First-principles data

1. InGaZnO4 in P2/m, interstitial In, Ga and Zn ordered in rows, charge +3, on the In site with 6 O at 2.17 to 2.23 Å, atom: Zn with 4 O at 1.92 to 2.03 Å, 1 Zn at 2.36 Å and 1 In at 2.90 Å, part of the defect: PBEsol ΔSCF on r2SCAN geometries (remark: such values missed their lab check, which had only other elements) Zn 2p core-electron binding energy shift (ΔCEBE) relative to the pristine lattice 1.49 eV